Computed values

* CaCoGe2 in Cmcm, #63: DFT (r2SCAN) electric field gradient Vzz at Ca -2.02 ×10²¹ V/m², asymmetry parameter of the electric field gradient at Ca 0.81, absolute value of eQV_zz/h at the calcium nucleus 1.99 MHz, highest NQR transition frequency for Ca 0.396 MHz, electric field gradient Vzz at Co -3.04 ×10²¹ V/m², asymmetry parameter of the electric field gradient at Co 0.19
* C10H12N4OS in P-1, #2: r2SCAN+rVV10 electric field gradient Vzz at O 17.7 ×10²¹ V/m², asymmetry parameter of the electric field gradient at O 0.77, absolute value of eQV_zz/h at the oxygen nucleus 11.0 MHz, highest NQR transition frequency for O 3.02 MHz, electric field gradient Vzz at S 22.2 ×10²¹ V/m², asymmetry parameter of the electric field gradient at S 0.37